DFT results

## Σ73 (11 5 0)[001] symmetric tilt grain boundary in bcc W
r2SCAN results
remark: this method missed its lab check
grain boundary formation energy: 3.051 J/m²
excess volume per unit area: 0.36 Å

## Σ75 (7-51)[11-2] symmetric tilt grain boundary in CsCl-type IrAl
RPBE results
remark: not checked against measurements
grain boundary formation energy: 1.352 J/m²

## Σ11 (995)/(-3 -3 13)[1-10] asymmetric tilt grain boundary in fcc Rh
r2SCAN results
remark: this method missed its lab check; a lower structure may exist; may depend on the cell's size
GBE: 1.104 J/m²
excess volume per unit area: 0.21 Å

## the asymmetric 43.2° grain boundary (5 -8 4)/(-10 -2 1) (Σ35) in bcc Mo
RPBE results
remark: not checked against measurements
GBE: 1.82 J/m²

## Σ7 (321)[-111] symmetric tilt grain boundary in fcc Au
RPBE results
remark: the same calculation in r2SCAN missed its lab check
grain boundary formation energy: 0.289 J/m²

## the Σ33 (554)[1-10] symmetric tilt grain boundary in bcc Nb
RPBE results
remark: the same calculation in r2SCAN missed its lab check
grain boundary formation energy: 1.202 J/m²

## (120) twin in C54 TiSi2, axes labelled shortest to longest as a, b, c
PBEsol results
remark: not checked against measurements; a lower structure may exist
grain boundary formation energy: 1.310 J/m²

## [1-210]-tilt (20-25) symmetric grain boundary in hexagonal close-packed ruthenium
RPBE results
remark: the same calculation in r2SCAN missed its lab check
grain boundary formation energy: 1.439 J/m²

## Σ9 (552)/(-1-12)[1-10] asymmetric tilt grain boundary in CsCl-type RuAl
r2SCAN results
remark: not checked against measurements
GBE: 1.738 J/m²
excess volume per unit area: 0.34 Å

## Σ9 (221)[1-10] symmetric tilt grain boundary in bcc Fe
RPBE results
remark: the same calculation in r2SCAN missed its lab check
grain boundary formation energy: 1.656 J/m²

## the Σ29 (423)[11-2] symmetric tilt grain boundary in fcc Cu
r2SCAN results
remark: this method missed its lab check
GBE: 0.962 J/m²
excess volume per unit area: 0.26 Å

## Σ77 (8-23)[11-2] symmetric tilt grain boundary in fcc Ir
r2SCAN results
remark: this method missed its lab check
GBE: 1.744 J/m²
excess volume per unit area: 0.34 Å

## Σ9 (111)/(-1-15)[1-10] asymmetric tilt grain boundary in diamond-cubic Si
r2SCAN results
remark: not checked against measurements
grain boundary formation energy: 0.729 J/m²
excess volume per unit area: 0.13 Å

## Σ21 (111) twist grain boundary in rock-salt TiN
PBEsol results
remark: not checked against measurements
grain boundary formation energy: 1.855 J/m²

## WC-type WC (30-32) twin boundary
PBEsol results
remark: not checked against measurements
grain boundary formation energy: 3.470 J/m²

## the Σ5 (430)/(100)[001] asymmetric tilt grain boundary in bcc Ta
PBEsol results
remark: the same calculation in r2SCAN missed its lab check
grain boundary formation energy: 1.605 J/m²

## the Σ3 (11-1)/(-1-15)[1-10] asymmetric tilt grain boundary in CsCl-type RhAl
r2SCAN results
remark: not checked against measurements
GBE: 1.061 J/m²
excess volume per unit area: 0.32 Å

## (1 -2 4)//(-1 0 1) asymmetric boundary (78°) in FeB-structured TiSi
PBEsol results
remark: not checked against measurements; a lower structure may exist
GBE: 1.5 J/m²

## Σ7 (111) twist grain boundary in fcc Al
r2SCAN results
remark: this method missed its lab check
GBE: 0.322 J/m²
excess volume per unit area: 0.17 Å

## symmetric tilt grain boundary (334)[1-10] of C11b-type MoSi2
r2SCAN results
remark: not checked against measurements
GBE: 2.144 J/m²
excess volume per unit area: 0.39 Å